First-principles data

Calculations on NaSbO3 (Cmcm, orthorhombic) with r2SCAN yield a shear modulus of 56 GPa and a Young's modulus of 141 GPa.
Calculations on Li4Ag3Fe2Cr3O16 (Cm) with r2SCAN+U yield a D_calc of 4.69 g cm⁻³.
With r2SCAN, for the best-conducting or the mean polarisation, we obtain for Mg3Ag6Ge4O12 (C2/m, monoclinic) an interband onset energy (interband ε₂ = 1, best-conducting or average polarisation) of 3.48 eV and a lowest plasmon excitation energy (polarization-averaged or polarized along the best-conducting direction) of 2.11 eV.
Calculations on AgZnPSe4 (I-4) with r2SCAN+rVV10 yield a shear modulus of 15 GPa and a Young's modulus of 38 GPa.